| Formula | Symmetry | Case | Functional | Remark | Result |
|---|---|---|---|---|---|
| monoclinic HfO2 | P21/c | Al on Hf's site next to interstitial H, net spin 1 μB at charge -1 and 0 μB at charge -2, in a metastable form at charge -1 | HSE | one charge is never the lowest (negative U); it has rearranged away from the named sites; such energies were too low in their lab check | vertical emission energy for radiative capture of an electron by the defect in charge state -1 1.01 eV; E_opt (vertical), electron photoionization to the conduction band from charge -2 4.60 eV |
| β-Ga2O3 | #12 | H_i–V_O complex, O sublattice position coordinated by 4 Ga atoms, mean separation 2.01 Å, total spin magnetization 0 μB (charge state +3), 1 μB (charge state +2), metastable state of the +2 defect | HSE | one charge is never the lowest (negative U); the pair isn't bound at some charges; the host also self-traps holes; such energies were too low in their lab check | E_em for hole capture at q = +2 (vertical, if radiative) 2.50 eV |